Computed values

Gd2WO6 in P212121 was studied in r2SCAN shifted to the HSE06 gap, where its refractive index na at 589 nm equals 2.18, its refractive index at 589 nm for light polarized along b equals 2.14 and its c-axis refractive index at 589 nm equals 2.15.
Cr(SeO₃)F in P1̄, no. 2 was studied in r2SCAN+U shifted to the HSE06 gap, where its n (λ = 589 nm, E at 23° to a) equals 1.82, its 589 nm refractive index for polarization 32° off the c-axis equals 2.05 and its real part of the refractive index at 589 nm with the electric field 45° off the b axis equals 2.08.